With PBEsol+DMFT, we obtain for monoclinic Co4PtNiAl2 (C2/m) a maximum long-time d-shell magnetic moment in the paramagnetic phase of 0.690 μ_B and a max. d-shell μ_inst of 1.536 μ_B.
Calculations on the (110) surface plane of tetragonal Co2Ni (I4/mmm) (5.2 Å film) with PBEsol+DMFT yield a maximum long-time d-shell magnetic moment in the paramagnetic phase of 1.437 μ_B, a max. d-shell μ_inst of 1.813 μ_B and a quasi-particle mass in units of the bare band mass of 3.559.
With PBEsol+DMFT, we obtain for the (010) surface plane of orthorhombic MnCo3Ga2 (Cmmm) (17.8 Å film) a maximum long-time d-shell magnetic moment in the paramagnetic phase of 3.297 μ_B and a max. d-shell μ_inst of 3.503 μ_B.
Calculations on cubic Nb2MoCo (Fm-3m) with PBEsol+DMFT yield a maximum long-time d-shell magnetic moment in the paramagnetic phase of 0.632 μ_B and a max. d-shell μ_inst of 1.732 μ_B.